CsFeAl2 [P4/nmm] was studied in DFT (PBEsol), where its formation energy equals 0.01 eV/atom.

Na3AlAs2 [Ibam] was studied in DD-r2SCANH with spin-orbit coupling, where its excess of the least direct gap over the band gap by DD-r2SCANH equals 0.07 eV.